crystal  system  theory  remark  stable charge state at the VBM of amorphous In2O3 [e]  defect charge state with the Fermi level at the conduction band edge of amorphous In2O3 [e]
near-interface Mg_In plus H in an a-HfO2/a-In2O3 stack  3.0 Å deep in a-In2O3, measured from interface 1  TASK  one site in one model; shallow levels aren't counted; its depth differs with its charge  2  0.00